Calculated properties

Crystal; Space group; Case; Theory; Average outward breathing displacement of the defect's nearest neighbours [angstrom]; Maximum host-atom displacement Δr_max [angstrom]
trigonal WTaSSe3; P3m1; neutral Va_Se defect (site 2 of 3), 24 atoms/cell; r2SCAN+D3(BJ); -0.051; 0.058
trigonal ordered Sn0.5Si0.5C; P3m1; neutral Va_Sn defect (site 3 of 3), 36 atoms/cell; GGA-PBEsol; -0.029; 0.159
tetragonal ZnCa2N2; I4/mmm; neutral Va_N defect, 25 atoms/cell; GGA-PBEsol; -0.021; 0.165
HfZrS4; P-3m1; neutral S vacancy (site 3 of 4), 36-atom cell; PBE+D3(BJ); 0.310; 0.330
cubic TiZrBa2O6; Fm-3m; neutral Va_Ti defect, 40 atoms/cell; r²SCAN; 0.130; 0.130
monoclinic Al3Ga2ScN6; Cm; neutral Va_Al defect (site 1 of 3), 36 atoms/cell; GGA-PBEsol; 0.211; 0.232
monoclinic ordered In0.8Ga0.2As; Cm; neutral As_In defect (site 1 of 4), 30 atoms/cell; GGA-PBEsol; -0.024; 0.034
hexagonal Nb3CrS6; P6322; neutral Va_Cr defect, 40 atoms/cell; GGA-PBEsol; 0.027; 0.061
rhombohedral TiSi4C5; R3m; neutral Va_C defect (site 5 of 5), 40 atoms/cell; GGA-PBEsol; 0.055; 0.067
SiO2; Pna21; neutral O vacancy (site 1 of 2), 24-atom cell; GGA-PBE; -0.305; 0.686
W3MoSi8; Cmmm; neutral W vacancy (site 1 of 2), 36-atom cell; GGA-PBE; -0.044; 0.083
hexagonal Zr2N2S; P63/mmc; neutral Va_S defect, 30 atoms/cell; GGA-PBEsol; -0.010; 0.058
triclinic ordered Sn0.25Ge0.375Si0.375; P1; neutral Ge_Sn defect (next to 2 Ge, 1 Si and 1 Sn), 32 atoms/cell; GGA-PBEsol; -0.132; 0.135
Lu2FeAl3; R-3m; neutral Fe vacancy, 24-atom cell; GGA-PBE; 0.046; 0.057
frankdicksonite (BaF2); -; neutral Va_Ba defect, 24 atoms/cell; GGA-PBE; 0.307; 0.307
Ga3Al3P2As4; P3m1; neutral P vacancy (next to 1 Al and 3 Ga), 36-atom cell; GGA-PBEsol; -0.214; 0.500
tetragonal ordered Hf0.5Zr0.5O2; P-4m2; neutral Va_O defect (site 2 of 2), 24-atom simulation cell, -0.75% equibiaxial strain parallel to (001); LDA; -0.041; 0.076
In2GaN3; P3m1; neutral N vacancy (site 5 of 6), 36-atom cell; GGA-PBEsol; -0.090; 0.135
orthorhombic Be3HgCdSe5; Imm2; neutral Se_Hg defect, 50 atoms/cell; GGA-PBE; 0.060; 0.335
monoclinic KSbP2S7; C2; neutral Va_P defect, 33 atoms/cell; GGA-PBE; -0.458; 2.503
tetragonal ReNCl4; I4; neutral Va_Re defect, 24 atoms/cell; rev-vdW-DF2; -1.064; 1.229
monoclinic ordered GaAs0.75P0.25; Cm; neutral Va_Ga defect (site 2 of 4), 32 atoms/cell; GGA-PBEsol; -0.221; 0.244
GaSb-I; -; neutral Va_Ga defect, 32 atoms/cell; GGA-PBE; -0.364; 0.364
trigonal ordered Ga0.5Al0.5N; P3m1; neutral Va_Ga defect (site 1 of 2), 32 atoms/cell; GGA-PBE; 0.186; 0.217
SnGe; P3m1; neutral Sn vacancy (next to 4 Sn), 32-atom cell; GGA-PBEsol; -0.596; 0.639
rhombohedral ordered AlAs0.5Sb0.5; R3m; neutral Al_As defect, 28 atoms/cell; GGA-PBE; 0.050; 0.109
monoclinic Al3Cu; C2/m; neutral Cu_Al defect (next to 9 Al and 3 Cu), 48 atoms/cell; r²SCAN; -0.038; 0.136
tetragonal Ga2S2Te; I41md; neutral Va_S defect, 30 atoms/cell; GGA-PBEsol; 0.043; 1.010
Mg5Hg3; P63/mcm; neutral Hg vacancy, 32-atom cell; r²SCAN; -0.028; 0.133
epsilon-FeSi-type NiSi; -; neutral Va_Ni defect, 32 atoms/cell; GGA-PBE; -0.080; 0.148
KAuF4; I4/mcm; neutral F vacancy, 24-atom cell; GGA-PBE; 0.118; 0.292
monoclinic ZrHfS2Te2; Pm; neutral Va_Zr defect, 24 atoms/cell; r2SCAN+D3(BJ); 0.052; 0.188